Simulation summary

## manganese titanium fluoride MnTiF<sub>6</sub> (Fm-3m), ε_[111] = +1%, uniaxial
PBEsol results
net spin moment: 0.6 μB per atom

## Ti<sub>3</sub>C<sub>2</sub>Ge MAX phase
HSE12 results
mean density of states in a window of roughly ±0.4 eV centred on E<sub>F</sub>: 0.238 states/eV per atom

## AcCsSeTe (R3m)
DSH results
calculated direct band gap: 3.734 eV

## Tl<sub>4</sub>Hg<sub>2</sub>ClF<sub>3</sub> (C222)
PET-MAD-S 1.6 (machine-learned potential) results
atomic volume: 28 Å^3/atom

## Bi$_{2}$MgSn (I-42d), in the unit cell of MgSnSb$_{2}$
LDA results
calculated band gap: 0.0 eV

## zinc nickel phosphide ZnNiP (F-43m)
WC results
ΔE<sub>f</sub>: -0.2 eV atom⁻¹

## Zr<sub>4</sub>CN (Cmmm)
HSE06 results
calculated band gap: 0.0 eV

## Ni2GaAl (P4/mmm)
PBEsol results
atomic volume: 12 Å^3/atom